Calculated properties

When 1T-HfS<sub>2</sub> monolayer, free-standing, with adjacent upper-face and lower-face S vacancies at minimum separation and one Hf atom (where it lands) is calculated with r²SCAN+rVV10 (remark: this method missed its lab check), the perpendicular distance from the mid-plane of the sheet is 2.26 Å.